Simulation summary

bare (100) face of TiN vs. amorphous SiO₂ with 4.1 OH per nm², initial uptake of (2,4-dimethylpentadienyl)(ethylcyclopentadienyl)ruthenium after the inhibitor aniline (100 Pa; a full layer wherever it stays), precursor at 10 Pa by transition-state theory on rev-vdW-DF2//r²SCAN+rVV10 (no better than guessing on published processes) (remark: this method missed its lab check on sticking probabilities; first steps on ideal surfaces, not a film's selectivity; one patch of a glass that a learned potential made; the slab has a lower form; this approach missed its lab check on selectivity; uptake on SiO2 is rough; uptake on TiN(100) is rough) → decimal log of the ratio of uptake rates on TiN(100) and on SiO₂ at 250 °C -47.9, decimal log of the ratio of uptake rates on TiN(100) and on SiO₂ at 350 °C -41.2